Calculated properties

Compound	Symmetry	Method	Thermal expansion along c at 300 K by r2SCAN [10⁻⁶/K]
Al2NiDy2Sr4O11	C2/m	r2SCAN, quasi-harmonic to first order	9.1
Si2C5	Pna21	r2SCAN, quasi-harmonic to first order	6.9